CoMnN2 (space group R3m) was studied in r2SCAN, where its magnetization M equals 0.00 Bohr magnetons per atom.
Within r2SCAN, Sc6Al2CO (space group Fm-3m) is found to have an average Bader charge of Sc of 1.43 e, an average Bader charge of Al of -2.27 e, an average Bader charge of C of -2.42 e and an average Bader charge of O of -1.58 e.
Within r2SCAN, K7N12Cl (space group R-3) is found to have a bare plasma frequency ω_pl of 1.16 eV, a Fermi velocity v_F (rms) of 1.66 ×10⁵ m/s, a ρλ of 63.8 ×10⁻¹⁶ Ω m², a min. plasma freq. of 0.84 eV, a maximum plasma frequency of 1.29 eV and a best-axis ρλ of 53.1 ×10⁻¹⁶ Ω m².
BaMgB2O5 (space group P2_1/c) was studied in r2SCAN, where its modulus of rigidity equals 30.0 GPa, its elastic modulus equals 79.3 GPa, its ν equals 0.32, its volumetric mass density equals 3.95 g/cm^3, its hydrostatic bulk modulus equals 66.2 GPa and its elastic anisotropy index Aᵁ equals 3.8.
ZrOSe (space group P4/nmm) was studied in r2SCAN, where its Zr 4d orbital occupancy per atom equals 2.0, its occupied Zr 4d band center relative to the valence band maximum equals -4.07 eV, its O 2p orbital occupancy per atom equals 4.9, its occupied O 2p band center relative to the valence band maximum equals -4.96 eV, its Se 4p orbital occupancy per atom equals 4.5 and its occupied Se 4p band center relative to the valence band maximum equals -2.85 eV.
C24H28Nd2O26 (space group P-1) was studied in r²SCAN+rVV10, where its Pugh ratio (K/G) equals 2.32, its longitudinal wave velocity equals 4.78 km s⁻¹, its transverse wave speed c_T equals 2.50 km s⁻¹, its Debye sound velocity v_D equals 2.80 km s⁻¹, its Debye temperature equals 394 K and its minimum lattice thermal conductivity κ_min equals 1.2 W/(m K).
C5H5O4Cl (space group P-1) was studied in r²SCAN+rVV10, where its DOS effective mass m_d* of the conduction band equals 17 m₀, its effective conduction band density of states (300 K) equals 1.7e+21 cm^-3, its energy offset of the second conduction band from the first equals 0.07 eV, its hole effective mass m_p* equals 7.2 m₀, its hole density-of-states effective mass equals 8.1 m₀ and its VB effective density of states at 300 K equals 5.8e+20 cm^-3.
Y3Fe2Ru4 (space group P-1) was studied in r2SCAN, where its bare plasma frequency ω_pl equals 2.92 eV, its Fermi velocity v_F (rms) equals 2.65 ×10⁵ m/s, its ρλ equals 16.8 ×10⁻¹⁶ Ω m², its min. plasma freq. equals 2.33 eV, its maximum plasma frequency equals 3.55 eV and its best-axis ρλ equals 11.6 ×10⁻¹⁶ Ω m².